First-principles data

Within DFT-r2SCAN, cubic elemental silicon (space group Fd-3m) (stretched along [111] with all other stress components relaxed to a constant 2 GPa hydrostatic tension, stress and strain in excess of their hydrostatic values) is found to have a volumetric strain at a tensile strain of 1% of 0.7 %, a volumetric strain at a tensile strain of 2.5% of 1.8 %, a volumetric strain at a tensile strain of 5% of 3.6 %, a volumetric strain at a tensile strain of 7.5% of 5.6 %, a volumetric strain at a tensile strain of 10% of 7.7 % and a volumetric strain at a tensile strain of 12.5% of 9.9 %. An O atom (neighbours Ga at 1.81 Å (which has 4 O), Zn at 1.95 Å (4 O), In at 2.28 Å (4 O); 3.19 Å from the defect) at an O vacancy (charge 0; the missing O was bonded to 1 In and 2 Ga; nearest metals Ga at 1.4 Å, In at 1.7 Å, Ga at 2.9 Å, Zn at 3.3 Å and Ga at 3.4 Å) in amorphous In-Ga-Zn oxide (In:Ga:Zn = 1:2:1) was studied in LAK ΔSCF on r2SCAN geometries (remark: not checked against measurements; a learned potential made the glass), where its O 1s chemical shift in binding energy, referenced to the average of all O sites in the defect-free film equals -0.86 eV. an isolated pair of neutral Fe and W atoms (lowest electronic state found, relative to the separate atoms) was studied in scalar-relativistic r2SCAN (remark: not checked against measurements), where its interaction energy at a separation of 0.7 Å equals 685.0 eV, its interaction energy at a separation of 0.8 Å equals 377.9 eV and its interaction energy at a separation of 0.9 Å equals 214.4 eV. A C atom (in CHO2; bonded to H and 2 O) of reacted HCOOH (split into CHO2 (on Zn) and H (on O)) on fluorinated wurtzite ZnO(10-10), with 11.9 F per nm² (adsorbate coverage of 0.75 per nm²) was studied in r2SCAN ΔSCF on r2SCAN+rVV10 geometries (remark: its lab check passed, but had no case like this; the surface is metastable, as it has a lower form; other products may be lower; less sure, as electrons probably drifted into a level that the hole pulls down), where its E_B(C 1s) (adsorbate-free surface E_vac = 0, calibrated to one experimental line) equals 295.22 eV. Within RPBE, a single titanium adatom at an A-type step, with its square microfacet, on Ru(0001) (remark: the same calculation in r2SCAN+rVV10 missed its lab check on barriers) is found to have an upper-terrace surface diffusion activation energy, hop mechanism of 0.324 eV, a migration barrier along the step bottom, by hopping of 0.601 eV, a descent saddle-point energy for the hop mechanism, relative to the upper-edge adsorption site of 0.585 eV, a saddle-point energy for hopping down the step relative to the terrace-diffusion saddle point of 0.617 eV, a step-descent barrier by exchange, from the upper step edge of 0.330 eV and an additional step-edge barrier for exchange descent, taken as descent saddle energy minus terrace saddle energy of 0.363 eV. An O atom (neighbours Zn at 1.86 Å (which has 3 O), Ga at 1.92 Å (4 O), Zn at 2.14 Å (5 O), In at 2.27 Å (5 O); 3.47 Å from the defect) at an O vacancy (charge +2; the missing O was bonded to 1 In and 2 Zn; nearest metals Zn at 2.6 Å, Zn at 2.7 Å, In at 3.1 Å, Zn at 3.5 Å and Ga at 3.6 Å) in melt-quenched amorphous InGaZnO4 (quench rate 270 K/ps) was studied in DFT-r2SCAN (remark: not checked against measurements; a learned potential made the glass; includes a lasting rearrangement of the glass; without the cell's charged background, about 0.2 eV higher per unit of positive charge; with the core hole its sign may differ), where its O 1s BE shift (initial state only) vs. mean O BE of the defect-free film equals 0.94 eV and its defect-induced initial-state shift in the O 1s binding energy of the same atom equals 0.62 eV. gaseous CrO3⁻ (doublet, anion of: chromium trioxide) was studied in ωB97X-D3(BJ), where its Cr Hirshfeld charge equals 0.55 e, its Hirshfeld partial charge on each oxygen atom equals -0.52 e, its Hirshfeld spin population on the Cr atom equals 1.12 and its Hirshfeld spin population on each O atom equals -0.04. Within rev-vdW-DF2//r2SCAN+rVV10, the reaction AlBr2* + F* → Al vacancy + AlFBr2(g) at a top Al atom (originally bonded to 4 F and 2 O) on amorphous AlOF (a-AlOF) (on a reconstructed surface, cell area 1.39 nm²) (remark: not checked against measurements; a state may be metastable; one site of one small amorphous model) is found to have a desorption energy (E_des) of the etch product of 4.36 eV.